{"formula": "Ba2SnIr3O12", "sg": "C2", "xc": "DFT-HSE06", "largest sphere-integrated Ir moment magnitude [μB]": 1.07, "largest sphere-integrated O moment magnitude [μB]": 0.19}